DFT results

According to PBEsol, silicon on the phosphorus site in Na3As-type Li₃P (+2% (0001) epitaxial strain, dopant fraction 1/18) has a substitution energy of 2.59 eV.